Relaxed structures from a DFT study of Al(CH3)3 adsorbed on Al/Co-terminated CoAl(110) precovered with 3.3 PF3 per nm²

They can include metastable forms and reference structures, such as a clean host or a free molecule. Learned potentials proposed many of the starting structures, and made any amorphous part.

A slab (Al33C3Co32F9H9P3), relaxed in rev-vdW-DF2 with the first 32 atoms held:
89
Lattice="9.8332 0 0 -3.2777 9.2708 0 0 0 27.5" pbc="T T F"
Al 0 0 6
Co 2.458 0 6
Al 4.917 0 6
Co 7.375 0 6
Co -0.819 2.318 6
Al 1.639 2.318 6
Co 4.097 2.318 6
Al 6.555 2.318 6
Al -1.639 4.635 6
Co 0.819 4.635 6
Al 3.278 4.635 6
Co 5.736 4.635 6
Co -2.458 6.953 6
Al 0 6.953 6
Co 2.458 6.953 6
Al 4.917 6.953 6
Co 0.819 1.159 8.007
Al 3.278 1.159 8.007
Co 5.736 1.159 8.007
Al 8.194 1.159 8.007
Al 0 3.477 8.007
Co 2.458 3.477 8.007
Al 4.917 3.477 8.007
Co 7.375 3.477 8.007
Co -0.819 5.794 8.007
Al 1.639 5.794 8.007
Co 4.097 5.794 8.007
Al 6.555 5.794 8.007
Al -1.639 8.112 8.007
Co 0.819 8.112 8.007
Al 3.278 8.112 8.007
Co 5.736 8.112 8.007
Co 2.434 0.017 9.997
Al 4.913 0.002 10.01
Co 7.387 0 10.038
Co -0.799 2.296 10.002
Al 1.636 2.319 9.994
Co 4.115 2.311 9.996
Al 6.568 2.317 10.003
Al 3.276 4.644 10.002
Co 5.724 4.646 9.98
Al 8.19 4.632 10.007
Co 0.796 4.652 9.998
Co 2.474 6.942 9.989
Al -0.006 6.96 10.005
Co 7.369 6.953 10.03
Al 4.914 6.953 10.073
Al 6.547 9.257 10.073
Co 2.429 3.483 11.883
Co 7.363 3.473 11.915
Co 0.786 8.115 11.918
Al 3.31 1.147 12.01
Al -0.04 3.498 12.009
Al 4.917 3.503 11.985
Al 1.615 5.816 12.017
Al 6.548 5.761 12.006
Al -1.646 8.139 12.019
Al 3.199 8.144 11.976
Co 0.867 1.233 12.135
Co 5.747 1.22 12.116
Al 8.225 1.164 12.062
Co 4.022 5.743 12.124
Co -0.835 5.815 12.112
Co 5.683 8.061 12.246
H 4.21 3.758 14.031
C 4.115 4.859 14.05
P 5.933 1.35 14.136
P 1.17 1.575 14.127
P -0.696 5.747 14.138
Al 4.346 7.04 14.082
H -2.526 7.91 14.308
C 6.223 7.849 14.388
H 3.176 4.969 14.612
F 2.111 2.756 14.663
H 4.954 5.073 14.756
F 7.232 0.786 14.881
F 5.976 2.738 14.927
F 0.444 4.907 14.88
F 7.933 5.182 15.026
F -0.465 7.065 15.006
H 5.907 8.708 14.996
F 1.833 0.476 15.072
F 4.864 0.668 15.092
F -0.051 1.908 15.094
H 6.157 6.955 15.064
H 2.275 7.322 15.607
C 3.363 7.287 15.772
H 3.646 8.199 16.312
H 3.563 6.43 16.436

A slab (Al33C3Co32F9H9P3), relaxed in rev-vdW-DF2 with the first 32 atoms held:
89
Lattice="9.8332 0 0 -3.2777 9.2708 0 0 0 27.5" pbc="T T F"
Al 0 0 6
Co 2.458 0 6
Al 4.917 0 6
Co 7.375 0 6
Co -0.819 2.318 6
Al 1.639 2.318 6
Co 4.097 2.318 6
Al 6.555 2.318 6
Al -1.639 4.635 6
Co 0.819 4.635 6
Al 3.278 4.635 6
Co 5.736 4.635 6
Co -2.458 6.953 6
Al 0 6.953 6
Co 2.458 6.953 6
Al 4.917 6.953 6
Co 0.819 1.159 8.007
Al 3.278 1.159 8.007
Co 5.736 1.159 8.007
Al 8.194 1.159 8.007
Al 0 3.477 8.007
Co 2.458 3.477 8.007
Al 4.917 3.477 8.007
Co 7.375 3.477 8.007
Co -0.819 5.794 8.007
Al 1.639 5.794 8.007
Co 4.097 5.794 8.007
Al 6.555 5.794 8.007
Al -1.639 8.112 8.007
Co 0.819 8.112 8.007
Al 3.278 8.112 8.007
Co 5.736 8.112 8.007
Co 2.434 0.017 9.997
Al 4.913 0.002 10.01
Co 7.387 0 10.038
Co -0.799 2.296 10.002
Al 1.636 2.319 9.994
Co 4.115 2.311 9.996
Al 6.568 2.317 10.003
Al 3.276 4.644 10.002
Co 5.724 4.646 9.98
Al 8.19 4.632 10.007
Co 0.796 4.652 9.998
Co 2.474 6.942 9.989
Al -0.006 6.96 10.005
Co 7.369 6.953 10.03
Al 4.914 6.953 10.073
Al 6.547 9.257 10.073
Co 2.429 3.483 11.883
Co 7.362 3.473 11.915
Co 0.786 8.115 11.918
Al 3.31 1.147 12.01
Al -0.04 3.498 12.009
Al 4.917 3.503 11.985
Al 1.615 5.816 12.017
Al 6.548 5.761 12.006
Al -1.646 8.139 12.019
Al 3.199 8.144 11.977
Co 0.867 1.233 12.135
Co 5.747 1.22 12.116
Al 8.225 1.164 12.062
Co 4.022 5.743 12.124
Co -0.834 5.815 12.112
Co 5.684 8.061 12.245
H 4.21 3.757 14.031
C 4.115 4.858 14.049
P 5.934 1.351 14.135
P 1.169 1.576 14.127
P -0.695 5.748 14.138
Al 4.348 7.04 14.082
H -2.524 7.911 14.307
C 6.224 7.848 14.386
H 3.177 4.969 14.611
F 2.109 2.757 14.663
H 4.955 5.072 14.755
F 7.23 0.781 14.88
F 5.984 2.739 14.925
F 0.446 4.908 14.879
F 7.935 5.184 15.027
F -0.464 7.067 15.005
H 5.909 8.707 14.996
F 1.831 0.478 15.073
F 4.863 0.675 15.093
F -0.053 1.91 15.092
H 6.159 6.954 15.062
H 2.279 7.323 15.61
C 3.368 7.287 15.773
H 3.652 8.197 16.314
H 3.567 6.429 16.436

A slab (Al33C3Co32F9H9P3), relaxed in rev-vdW-DF2 with the first 32 atoms held:
89
Lattice="9.8332 0 0 -3.2777 9.2708 0 0 0 27.5" pbc="T T F"
Al 0 0 6
Co 2.458 0 6
Al 4.917 0 6
Co 7.375 0 6
Co -0.819 2.318 6
Al 1.639 2.318 6
Co 4.097 2.318 6
Al 6.555 2.318 6
Al -1.639 4.635 6
Co 0.819 4.635 6
Al 3.278 4.635 6
Co 5.736 4.635 6
Co -2.458 6.953 6
Al 0 6.953 6
Co 2.458 6.953 6
Al 4.917 6.953 6
Co 0.819 1.159 8.007
Al 3.278 1.159 8.007
Co 5.736 1.159 8.007
Al 8.194 1.159 8.007
Al 0 3.477 8.007
Co 2.458 3.477 8.007
Al 4.917 3.477 8.007
Co 7.375 3.477 8.007
Co -0.819 5.794 8.007
Al 1.639 5.794 8.007
Co 4.097 5.794 8.007
Al 6.555 5.794 8.007
Al -1.639 8.112 8.007
Co 0.819 8.112 8.007
Al 3.278 8.112 8.007
Co 5.736 8.112 8.007
Co 2.454 0.016 10.02
Al 4.92 0.008 10.004
Al 1.631 2.328 10
Co 4.093 2.325 9.962
Al 6.564 2.307 10.003
Co 9.013 2.312 10.042
Co 0.817 4.639 9.967
Co 5.731 4.626 10.005
Al 8.193 4.636 10.003
Al 3.274 4.651 10.012
Al -0.01 6.959 10.001
Co 2.452 6.954 10.023
Co 7.356 6.963 10.004
Co 4.128 9.253 10.013
Al 4.913 6.947 10.068
Al 6.55 9.265 10.063
Co 5.746 1.184 11.919
Co 2.441 3.489 11.906
Co -0.834 5.819 11.909
Al 3.318 1.183 12.004
Al -0.042 3.547 12.022
Al 4.894 3.464 11.981
Al 1.587 5.796 12.029
Al 6.55 5.753 11.979
Al -1.662 8.148 12.004
Al 3.238 8.151 11.985
Al 8.216 1.119 12.082
Co 0.86 1.26 12.129
Co 7.339 3.454 12.107
Co 0.785 8.136 12.095
Co 4.016 5.765 12.167
Co 5.734 8.046 12.198
H -2.13 7.221 13.995
P 1.203 1.795 14.074
P 7.212 3.241 14.121
H 3.734 4.022 14.112
Al 4.541 7.143 14.086
C 6.64 7.498 14.114
P 0.799 8.154 14.122
C 3.876 5.108 14.222
F 2.685 1.892 14.702
F 0.747 3.234 14.652
H 6.38 6.597 14.735
H 2.979 5.429 14.772
H 6.624 8.347 14.803
F 8.011 2.109 14.917
F 5.824 2.93 14.854
F 1.221 6.845 14.948
F 1.698 9.184 14.93
H 4.72 5.122 14.951
F -0.512 8.41 14.998
F 7.621 4.441 15.096
F 0.607 0.988 15.311
C 4.153 7.825 15.889
H 4.236 8.922 15.922
H 3.168 7.546 16.28
H 4.912 7.417 16.578

A slab (Al33C3Co32F9H9P3), relaxed in rev-vdW-DF2 with the first 32 atoms held:
89
Lattice="9.8332 0 0 -3.2777 9.2708 0 0 0 27.5" pbc="T T F"
Al 0 0 6
Co 2.458 0 6
Al 4.917 0 6
Co 7.375 0 6
Co -0.819 2.318 6
Al 1.639 2.318 6
Co 4.097 2.318 6
Al 6.555 2.318 6
Al -1.639 4.635 6
Co 0.819 4.635 6
Al 3.278 4.635 6
Co 5.736 4.635 6
Co -2.458 6.953 6
Al 0 6.953 6
Co 2.458 6.953 6
Al 4.917 6.953 6
Co 0.819 1.159 8.007
Al 3.278 1.159 8.007
Co 5.736 1.159 8.007
Al 8.194 1.159 8.007
Al 0 3.477 8.007
Co 2.458 3.477 8.007
Al 4.917 3.477 8.007
Co 7.375 3.477 8.007
Co -0.819 5.794 8.007
Al 1.639 5.794 8.007
Co 4.097 5.794 8.007
Al 6.555 5.794 8.007
Al -1.639 8.112 8.007
Co 0.819 8.112 8.007
Al 3.278 8.112 8.007
Co 5.736 8.112 8.007
Co 2.451 0.001 9.962
Co 7.372 0.005 10.023
Al 1.627 2.321 10
Co 4.081 2.317 10.02
Al 6.546 2.325 10.001
Co 9.009 2.319 9.967
Al -1.64 4.637 10.003
Co 0.825 4.638 10.042
Co 5.72 4.65 10.004
Al 0.013 6.948 10.003
Co 2.486 6.93 10.013
Co -2.451 6.961 10.004
Al 1.633 9.265 10.004
Al 6.539 9.269 10.012
Al 3.282 4.642 10.063
Al 4.921 6.958 10.068
Co 0.802 1.17 11.907
Co 7.348 3.482 11.909
Co 0.8 8.094 11.919
Al 3.268 1.113 12.004
Al 8.175 1.208 12.028
Al -0.08 3.492 12.022
Al 4.875 3.487 12.004
Al 6.592 5.814 11.979
Al -1.634 8.137 11.982
Al 3.228 8.137 11.986
Co 5.702 1.183 12.095
Co 2.377 3.404 12.129
Co -0.81 5.835 12.106
Al 1.685 5.787 12.083
Co 4.16 5.819 12.198
Co 5.737 8.2 12.167
H 5.609 4.243 13.99
P 5.689 1.167 14.122
P 1.987 2.903 14.074
C 4.987 5.148 14.113
P -0.652 6.023 14.12
Al 4.615 7.243 14.087
H -2.56 9.062 14.11
C 6.302 8.558 14.224
F 2.388 1.474 14.703
F 0.479 2.857 14.653
H 5.746 5.698 14.735
H 8.972 0.021 14.775
H 4.183 4.875 14.802
F 7.062 1.207 14.95
F 0.687 5.662 14.912
F -0.841 7.431 14.857
F 1.74 9.247 14.931
F 5.008 2.318 14.996
H 6.577 7.76 14.953
F -1.634 5.222 15.095
F 2.551 3.734 15.31
H 2.833 6.929 15.914
C 3.837 7.379 15.887
H 3.762 8.399 16.279
H 4.476 6.804 16.578

A slab (Al33C3Co32F9H9P3), relaxed in rev-vdW-DF2 with the first 32 atoms held:
89
Lattice="9.8332 0 0 -3.2777 9.2708 0 0 0 27.5" pbc="T T F"
Al 0 0 6
Co 2.458 0 6
Al 4.917 0 6
Co 7.375 0 6
Co -0.819 2.318 6
Al 1.639 2.318 6
Co 4.097 2.318 6
Al 6.555 2.318 6
Al -1.639 4.635 6
Co 0.819 4.635 6
Al 3.278 4.635 6
Co 5.736 4.635 6
Co -2.458 6.953 6
Al 0 6.953 6
Co 2.458 6.953 6
Al 4.917 6.953 6
Co 0.819 1.159 8.007
Al 3.278 1.159 8.007
Co 5.736 1.159 8.007
Al 8.194 1.159 8.007
Al 0 3.477 8.007
Co 2.458 3.477 8.007
Al 4.917 3.477 8.007
Co 7.375 3.477 8.007
Co -0.819 5.794 8.007
Al 1.639 5.794 8.007
Co 4.097 5.794 8.007
Al 6.555 5.794 8.007
Al -1.639 8.112 8.007
Co 0.819 8.112 8.007
Al 3.278 8.112 8.007
Co 5.736 8.112 8.007
Co 2.44 0.014 10.003
Co 7.37 0.003 10.022
Co -0.802 2.305 10.006
Al 1.643 2.326 10.013
Co 4.123 2.304 10.004
Al 6.559 2.318 10.023
Al 3.278 4.633 9.995
Co 5.735 4.628 9.973
Al 8.19 4.631 10.017
Co 0.798 4.657 10.005
Co -2.452 6.951 10.026
Al 0.001 6.957 10.021
Co 2.455 6.951 9.975
Al 4.918 6.953 10.019
Al 1.638 9.266 10.014
Al 6.55 9.267 10.057
Co 2.478 3.499 11.913
Co 7.374 3.464 11.936
Co 4.083 5.765 11.918
Co 0.817 8.108 11.932
Al 3.292 1.166 12.018
Al 0.002 3.494 12.024
Al 6.536 5.748 12.017
Al -1.638 8.135 12.044
Al 3.264 8.084 12.029
Co 5.743 1.141 12.116
Co 0.85 1.21 12.129
Al 8.207 1.157 12.056
Al 4.91 3.49 12.098
Co -0.825 5.805 12.13
Al 1.669 5.789 12.084
Co 5.721 8.072 12.06
H 6.138 7.746 13.796
P -0.761 5.77 14.143
P 5.617 1.089 14.152
P 1.017 1.412 14.156
H 4.412 7.073 14.229
C 5.228 7.766 14.483
H 4.888 8.771 14.741
F 1.676 2.687 14.838
F 4.439 1.822 14.929
F 2.198 8.971 14.925
F 1.828 0.326 15.001
H 5.801 4.448 15.041
F -1.031 4.461 15
F 0.488 6.263 14.989
F -0.276 1.401 15.084
F 6.792 1.658 15.055
F -1.827 6.699 15.075
C 5.687 4.894 16.044
Al 6.129 6.802 16.041
H 4.635 4.733 16.335
H 6.313 4.306 16.734
H -2.704 8.814 17.314
C 6.614 7.883 17.593
H 5.713 8.169 18.161
H -2.564 7.328 18.284

A slab (Al33C3Co32F9H9P3), relaxed in rev-vdW-DF2 with the first 32 atoms held:
89
Lattice="9.8332 0 0 -3.2777 9.2708 0 0 0 30" pbc="T T F"
Al 0 0 6
Co 2.458 0 6
Al 4.917 0 6
Co 7.375 0 6
Co -0.819 2.318 6
Al 1.639 2.318 6
Co 4.097 2.318 6
Al 6.555 2.318 6
Al -1.639 4.635 6
Co 0.819 4.635 6
Al 3.278 4.635 6
Co 5.736 4.635 6
Co -2.458 6.953 6
Al 0 6.953 6
Co 2.458 6.953 6
Al 4.917 6.953 6
Co 0.819 1.159 8.007
Al 3.278 1.159 8.007
Co 5.736 1.159 8.007
Al 8.194 1.159 8.007
Al 0 3.477 8.007
Co 2.458 3.477 8.007
Al 4.917 3.477 8.007
Co 7.375 3.477 8.007
Co -0.819 5.794 8.007
Al 1.639 5.794 8.007
Co 4.097 5.794 8.007
Al 6.555 5.794 8.007
Al -1.639 8.112 8.007
Co 0.819 8.112 8.007
Al 3.278 8.112 8.007
Co 5.736 8.112 8.007
Co 2.437 0.012 10.007
Co 7.358 0.011 10.008
Co -0.799 2.306 10.008
Al 1.639 2.322 10.027
Co 4.113 2.305 10.009
Al 6.558 2.322 10.022
Al -1.636 4.639 10.003
Co 0.823 4.632 9.985
Al 3.276 4.635 10.027
Co 5.718 4.65 10.007
Al -0.002 6.949 10.004
Co 2.476 6.937 10.007
Al 4.921 6.954 10.025
Co 7.371 6.955 9.986
Al -3.277 9.269 10.026
Al 1.636 9.267 10.023
Co 2.463 3.481 11.94
Co 7.394 3.502 11.918
Co -0.82 5.793 11.938
Co 0.806 8.091 11.919
Co 5.738 8.116 11.937
Al 8.188 1.174 12.047
Al 3.266 8.103 12.049
Al 3.273 1.145 12.052
Co 0.821 1.158 12.122
Co 5.736 1.16 12.121
Al -0.007 3.503 12.106
Al 4.931 3.477 12.05
Al 1.607 5.794 12.102
Co 4.101 5.799 12.122
Al 6.586 5.793 12.1
Al -1.626 8.079 12.099
P 0.767 1.1 14.166
P 5.69 1.103 14.169
P 4.104 5.777 14.169
F 9.199 1.023 14.922
F 4.305 1.235 14.942
F 2.922 9.08 14.939
F 6.482 2.161 15.035
F 1.368 2.277 15.043
F 4.548 4.464 14.95
F 2.761 6.016 14.982
F 5.003 6.788 14.995
F -1.82 9.185 14.971
H 7.264 7.155 16.785
H 8.176 0.795 17.497
H 4.25 8.423 17.511
C -2.414 7.097 17.874
H -1.33 7.065 18.064
C 4.757 9.175 18.135
H 7.01 6.121 18.19
Al 6.496 8.558 18.814
H 7.344 0.206 18.937
C 0.711 0.129 20.412
H 0.582 1.223 20.401
H -1.496 9.186 20.546
H -3.083 9.041 21.319

A slab (Al33C3Co32F9H9P3), relaxed in rev-vdW-DF2 with the first 32 atoms held:
89
Lattice="9.8332 0 0 -3.2777 9.2708 0 0 0 30" pbc="T T F"
Al 0 0 6
Co 2.458 0 6
Al 4.917 0 6
Co 7.375 0 6
Co -0.819 2.318 6
Al 1.639 2.318 6
Co 4.097 2.318 6
Al 6.555 2.318 6
Al -1.639 4.635 6
Co 0.819 4.635 6
Al 3.278 4.635 6
Co 5.736 4.635 6
Co -2.458 6.953 6
Al 0 6.953 6
Co 2.458 6.953 6
Al 4.917 6.953 6
Co 0.819 1.159 8.007
Al 3.278 1.159 8.007
Co 5.736 1.159 8.007
Al 8.194 1.159 8.007
Al 0 3.477 8.007
Co 2.458 3.477 8.007
Al 4.917 3.477 8.007
Co 7.375 3.477 8.007
Co -0.819 5.794 8.007
Al 1.639 5.794 8.007
Co 4.097 5.794 8.007
Al 6.555 5.794 8.007
Al -1.639 8.112 8.007
Co 0.819 8.112 8.007
Al 3.278 8.112 8.007
Co 5.736 8.112 8.007
Co 2.441 0.011 10.008
Co 7.354 0.011 10.006
Co -0.804 2.305 10.007
Al 1.642 2.323 10.02
Co 4.117 2.306 10.006
Al 6.556 2.322 10.025
Al 3.281 4.639 10.004
Co 5.74 4.632 9.986
Al 8.192 4.635 10.025
Co 0.802 4.65 10.005
Co -2.441 6.937 10.006
Al 4.914 6.95 10.004
Al 0.004 6.955 10.024
Co 2.454 6.956 9.985
Al 1.639 9.268 10.024
Al 6.552 9.267 10.022
Co 2.476 3.501 11.917
Co 7.379 3.481 11.937
Co 4.097 5.795 11.939
Co 0.821 8.117 11.935
Co 5.722 8.092 11.918
Al 8.191 1.146 12.05
Al 3.274 1.174 12.045
Al 0.013 3.479 12.046
Al -1.653 8.106 12.049
Co 0.822 1.164 12.118
Co 5.737 1.158 12.117
Al 4.907 3.503 12.103
Co -0.815 5.801 12.115
Al 1.669 5.792 12.097
Al 6.523 5.795 12.101
Al 3.291 8.08 12.099
P 0.801 1.146 14.166
P 5.707 1.112 14.163
P -0.809 5.781 14.162
F 4.321 1.001 14.938
F -0.379 4.462 14.942
F 9.265 1.295 14.965
F 1.606 2.226 14.995
F 6.291 2.317 15.012
F 7.689 6.041 14.979
F 0.108 6.778 14.987
F -1.951 9.145 14.964
F 3.166 9.223 14.962
H 7.404 3.298 17.222
H 1.17 2.731 17.512
H -1.621 4.818 17.595
C 7.752 3.93 18.057
C 1.068 2.805 18.605
H 6.856 4.257 18.605
H 1.62 3.715 18.903
H 1.6 1.954 19.057
Al -0.806 2.94 19.179
H 8.312 0.998 20.696
C 8.447 2.083 20.847
H 7.492 2.474 21.227
H -0.634 2.187 21.645

A slab (Al32Co32F9P3), relaxed in rev-vdW-DF2 with the first 32 atoms held:
76
Lattice="9.8332 0 0 -3.2777 9.2708 0 0 0 27.5" pbc="T T F"
Al 0 0 6
Co 2.458 0 6
Al 4.917 0 6
Co 7.375 0 6
Co -0.819 2.318 6
Al 1.639 2.318 6
Co 4.097 2.318 6
Al 6.555 2.318 6
Al -1.639 4.635 6
Co 0.819 4.635 6
Al 3.278 4.635 6
Co 5.736 4.635 6
Co -2.458 6.953 6
Al 0 6.953 6
Co 2.458 6.953 6
Al 4.917 6.953 6
Co 0.819 1.159 8.007
Al 3.278 1.159 8.007
Co 5.736 1.159 8.007
Al 8.194 1.159 8.007
Al 0 3.477 8.007
Co 2.458 3.477 8.007
Al 4.917 3.477 8.007
Co 7.375 3.477 8.007
Co -0.819 5.794 8.007
Al 1.639 5.794 8.007
Co 4.097 5.794 8.007
Al 6.555 5.794 8.007
Al -1.639 8.112 8.007
Co 0.819 8.112 8.007
Al 3.278 8.112 8.007
Co 5.736 8.112 8.007
Co 2.442 0.011 10.008
Co 7.354 0.011 10.006
Co -0.804 2.306 10.008
Al 1.642 2.322 10.02
Co 4.117 2.306 10.007
Al 6.555 2.322 10.025
Al 3.281 4.639 10.002
Co 5.74 4.633 9.986
Al 8.192 4.635 10.025
Co 0.802 4.651 10.007
Co -2.441 6.937 10.006
Al 4.914 6.95 10.003
Al 0.004 6.955 10.024
Co 2.454 6.955 9.985
Al 1.639 9.269 10.024
Al 6.553 9.267 10.022
Co 2.476 3.502 11.914
Co 7.378 3.481 11.935
Co 4.097 5.794 11.938
Co 0.822 8.117 11.935
Co 5.722 8.092 11.916
Al 8.19 1.145 12.049
Al 3.273 1.173 12.047
Al 0.014 3.478 12.048
Al -1.652 8.104 12.049
Co 0.821 1.162 12.117
Co 5.737 1.16 12.116
Al 4.907 3.504 12.101
Co -0.817 5.798 12.116
Al 1.669 5.794 12.1
Al 6.522 5.796 12.1
Al 3.29 8.08 12.099
P 0.789 1.126 14.164
P 5.709 1.127 14.162
P -0.827 5.768 14.163
F 4.327 1.009 14.941
F 9.244 1.268 14.946
F -0.391 4.453 14.945
F 1.589 2.193 15.013
F 6.281 2.345 15
F 7.662 6.011 14.973
F 0.073 6.774 14.992
F -1.974 9.114 14.95
F 3.18 9.252 14.968
